Compound; Space group; System; Theory; Remark; 200 K lattice thermal conductivity [W/(m·K)]; 400 K lattice thermal conductivity [W/(m·K)]; 600 K lattice thermal conductivity [W/(m·K)]
4H-SiC; P6₃mc; arsenic substitutional on carbon, 4H, hex. C site, net charge +1, 1E+20 defects/cc, excl. free-carrier scattering, orientation avg.; PBEsol (partly with r2SCAN force constants) + T-matrix and Boltzmann transport; "the same calculation in r2SCAN missed its lab check on dopants that give free carriers; the defect's scattering is probably a little low"; 284; 128; 87.6